Calculated properties

| formula | symmetry | experimental value | method | remark | result |
|---|---|---|---|---|---|
| As3Se4 | #12 | - | r2SCAN+rVV10, from the Fermi surface | - | ⟨ħω_p⟩ 3.09 eV |
| Ca2FeAlPO3 | P4/nmm | - | HSE06 | - | calculated smallest direct gap 1.08 eV |
| In4Se3S | R3m | - | HSE06 | - | calculated energy band gap 1.28 eV |
| In2Co3O8 | #12 | - | r2SCAN | the magnetic order is undecided | magnetization M 0.08 μ_B/atom |
| TaNaO3 | #167 | TaNaO3 (Pnma): band gap 3.91 eV | B3LYP | - | calculated energy band gap 4.45 eV |
| MgCdGe2As4 | I-4 | - | r2SCAN+rVV10 | - | bulk modulus 63 GPa |
| SnHgCu2SeS3 | #8 | - | optB86b-vdW | - | cell volume per atom 22.3 A^3/atom |
| FeSrO4 | #88 | - | Boltzmann equation in r2SCAN | without scattering by spins | κph anisotropy (most conductive over least conductive direction) at T = 300 K in r2SCAN 1.59; smallest principal value of the lattice thermal conductivity tensor at 300 K calculated with the r²SCAN functional 1.42 W/m·K; average lattice thermal conductivity at 300 K from the Boltzmann transport equation with r2SCAN 1.98 W/m·K |